Computed values

r2SCAN + a wind-force scattering model gives the migration of a substitutional Ga impurity atom into a neighboring V_Ru in hexagonal ruthenium (Ru) [P6<sub>3</sub>/mmc] (d = 2.7 Å, Δ(x, y, z) = (1, 1, 0) in fractional coordinates) (remark: this method missed its lab check; its sign is often wrong in transition metals) a wind effective valence times resistivity, K, with the current parallel to the atomic jump (negative sign for a wind force along the electron flow) of 62 μΩ·cm.
r2SCAN + a wind-force scattering model gives the vacancy-mediated Al self-diffusion jump in monoclinic Cu-Al compound CuAl [C2/m] (2.9 Å hop, Δr = (0.25, 0, 0.01) in fractional coordinates of the cell with β = 125°, from the Al 4i site (NN Cu, 2.50 Å) to a symmetry-equivalent site) (remark: this method missed its lab check) a wind effective valence times resistivity, K, with the current parallel to the atomic jump (negative sign for a wind force along the electron flow) of -65 μΩ·cm.
RPBE + a wind-force scattering model gives the migration of a substitutional Ir impurity atom into a neighboring V_W in cubic tungsten (W) [Im-3m] (d = 2.74 Å, Δ(x, y, z) = (0.5, 0.5, 0.5) in fractional coordinates) (remark: the same calculation in r2SCAN missed its lab check; its sign is often wrong in transition metals) a wind effective valence times resistivity, K, with the current parallel to the atomic jump (negative sign for a wind force along the electron flow) of -416 μΩ·cm.